When cobalt substituting for gallium in InGaZnO$_{4}$ in P2/m, No. 10 (cation-ordered cell, minimum-energy defect configuration for every charge state) is calculated with HSE06 (remark: the supercell may bias an open shell's anisotropy; not checked against measurements), the slope of the formation energy with tensile biaxial strain in the (001) plane (charge 0) is -2 meV/% and the slope of the formation energy with tensile strain under uniaxial stress along [100] (charge 0) is 9 meV/%.